Simulation summary

| crystal | space group | system | method | remark | substitutional energy [eV] |
|---|---|---|---|---|---|
| InSbSe2 | No. 166 | Br(Se) center, 1 in 14 | r2SCAN+D4+SOC | doubtful: it includes the strain energy of another functional's geometry | 0.1 |